Simulation summary

r2SCAN+rVV10 run on non-crystalline La₂Si₂O₇, reaction La-O + H2 → La-H + H-O of one molecule with one La-O bond, at one 2.43 Å bond picked as typical, with the attacked La bonded to 8 O, and the leaving O to 1 Si and 2 La at angles of 108° and 157° to the bond, at the transition state (remark: a learned potential made the glass; other bonds change too; the attacked bond doesn't fully break) finished: q_Bader(attacked La) = 2.17 e, net Bader charge on the departing O = -1.51 e, Bader charge on the attacking H atom of the molecule = -0.53 e, q_Bader(transferred H) = 0.61 e
DFT (r2SCAN) run on non-polar orthorhombic (Pbcn) Hf0.5Zr0.5O2 with Sc on 3.12% of the cation sites and H on 1.56% of the anion sites, stress-free, one quasi-random Zr16Hf15ScO63H cell (remark: not checked against measurements) finished: shortest axis of the pseudocubic unit cell = 4.949 Å, intermediate edge length of the pseudocubic cell = 5.226 Å, longest cell edge in the pseudocubic setting = 5.725 Å
rev-vdW-DF2 run on CF₃CHO_ads on iridium (100) (remark: this method missed its lab check on binding energies) finished: harmonic ΔG_ads at 200 °C, 10 Pa = -0.06 eV, harmonic ΔG_ads at 300 °C, 10 Pa = 0.23 eV, harmonic ΔG_ads at 400 °C, 10 Pa = 0.52 eV
PBEsol ΔSCF on r2SCAN+rVV10 geometries run on hydroxylated monoclinic HfO2(-111), with 2.3 terminal OH and 2.3 bridging OH per nm², Zr atom (in C7H11NZr; bonded to N and 5 C, and to 4 O of the surface) of the adsorbed product of the step O-H* + O-Zr(C5H5)(NMe2)2* → (O)2Zr(C5H5)(NMe2)* + HNMe2 (earlier: ZrCp(NMe2)3 binds at O-H and loses NMe2 as HNMe2), coverage 0.76 per nm² (remark: not checked against measurements; the product may have lower forms; less sure for a transition metal in a compound) finished: core-electron binding-energy shift, Zr 3d5/2, relative to Zr bonded to 3 N and 5 C in ZrCp(NMe2)3 gas = 0.47 eV
optB88-vdW//rev-vdW-DF2 run on AlCl3 adsorbed on Al-terminated RuAl(100) precovered with 1.9 tmm per nm², 1.07 nm² cell, tmm: trimethylenemethane (remark: the same calculation in rev-vdW-DF2 missed its lab check on clean surfaces) finished: adsorption energy (negative values indicate binding) = -2.64 eV, adsorption energy difference from the bare surface (positive if weaker) = -0.06 eV
DFT (r2SCAN) run on substitutional Ga on an Al site near the amorphous Al₂O₃/amorphous InGaZn₄O₇ interface, 5.1 Å into the amorphous Al2O3 from interface 2, at a site bonded to 5 O (remark: one site in one model; shallow levels aren't counted) finished: stable charge state across the a-InGaZn₄O₇ band gap = 0.00 e
HSE06 ΔSCF on r2SCAN+rVV10 geometries run on (101) surface of α-cristobalite SiO₂ with a single-silanol density of 4.9 nm⁻², C atom (in C4H10GaO3; bonded to 2 H, C and Ga) of the adsorbed product of the step O-GaEt2* + O3 → O-GaEt(OOOEt)* (earlier: GaEt3 binds at O-H and loses Et as C2H6), coverage 0.61 per nm² (remark: its lab check passed, but had no case like this; the product may have lower forms) finished: binding energy E_b of the carbon 1s level with respect to the vacuum level of the surface without adsorbates (calibrated to one measured line) = 289.87 eV
LAK on r2SCAN geometries run on amorphous In₂O₃ (a-In₂O₃), In atom (bonded to 5 O at 2.07 to 2.20 Å) (the higher in coupling of 2 such), defect-free, quenched sample 6 (remark: such values missed their lab check, which had only other elements; a learned potential made the glass) finished: QCC C_Q for In-115 = -173 MHz